Formula & Symmetry & System & Functional & Tensile surface stress τ averaged over in-plane directions [N/m] \\
\hline
(112) tetragonal Ba$_{2}$AgAu$_{3}$Zn$_{4}$ surface & P$\bar{4}$m2 & AuZn termination above Ba$_{2}$AgAuZn$_{2}$ & r²SCAN & 0.1 \\
(001) orthorhombic SrLaZn$_{10}$ surface & Pmmm & a half-occupied layer of SrZn termination above Zn & r²SCAN & 1.2 \\
(10$\bar{1}$) monoclinic Sc$_{6}$S$_{5}$ surface & C2/m & Sc$_{6}$S$_{5}$ termination above Sc$_{6}$S$_{5}$ & r²SCAN & 1.9 \\
La2RhBi4 & P-4m2 & (100) surface, ending in half a plane of LaBi2 over LaRhBi2 & r²SCAN+rVV10 & 0.8 \\
(101) tetragonal Pt$_{5}$AgSi surface & P4/mmm & a half-occupied layer of Pt termination above Pt and Pt & r²SCAN & 1.3 \\
(110) orthorhombic Y$_{11}$Ni$_{4}$In$_{9}$ surface & Cmmm & a half-occupied layer of Y termination above YIn & r²SCAN & 0.9 \\
(01$\bar{1}$2) trigonal Fe$_{5}$Si surface & P$\bar{3}$m1 & Fe$_{5}$Si termination above Fe$_{5}$Si & r²SCAN & 2.1 \\
TbRh2Si2 & I4/mmm & (001) face, half a layer of Tb termination above Si & r²SCAN & 0.6 \\
(001) beta-PdZn surface & P4/mmm & a half-occupied layer of Zn termination above Pd & r²SCAN & 0.3 \\
(100) tetragonal Ti$_{4}$TaC$_{5}$ surface & I4/m & TiC termination above TiC and TaC & r²SCAN & 1.5 \\
NbSb2 & C2/m & (20-1) surface, ending in Sb over Sb and Nb & r²SCAN & 1.3 \\
(010) orthorhombic EuCuIn$_{4}$ surface & Cmcm & a half-occupied layer of In termination above In & r²SCAN & 0.8 \\
(10$\bar{1}$1) rhombohedral PtGaO$_{2}$ surface & R$\bar{3}$m & a half-occupied layer of Ga termination above O & r²SCAN & 0.2 \\
Nb2(PO4)3 & C2/c & (001) surface, ending in NbO2 over O & r²SCAN & 1.0 \\
GeSe2 & Ibam & (100) surface, ending in Se over Ge & r²SCAN+rVV10 & 0.0 \\
Sr3Fe2O7 & I4/mmm & (001) surface, ending in O over Sr & r²SCAN & 0.8 \\
K2PbO2 & P-1 & (010) surface, ending in Pb over K & r²SCAN & 0.2 \\
(001) monoclinic MgHgO$_{2}$ surface & C2/c & O termination above MgHg & r²SCAN & 0.4 \\
(100) cubic CeSn$_{3}$ surface & Pm$\bar{3}$m & a half-occupied layer of CeSn termination above 2 Sn & r²SCAN & 0.8 \\
(010) orthorhombic CaMg$_{2}$Ag surface & Cmcm & Ca termination above 2 Mg & r²SCAN & 0.3 \\
(001) orthorhombic MnCo$_{3}$Ga$_{2}$ surface & Cmmm & a half-occupied layer of MnGa$_{2}$ termination above 3 Co & r²SCAN & 2.5 \\
(114) tetragonal Ti$_{4}$NiIr$_{3}$ surface & I4/mmm & Ti$_{4}$NiIr$_{3}$ termination above Ti$_{4}$NiIr$_{3}$ & r²SCAN & 3.0 \\
(111) B2 NiAl surface & Pm$\bar{3}$m & a half-occupied layer of Ni termination above Al & r²SCAN & 2.7 \\
(110) monoclinic Ca$_{2}$Pd$_{2}$Al surface & C2/c & Ca termination above Pd & r²SCAN & 1.0 \\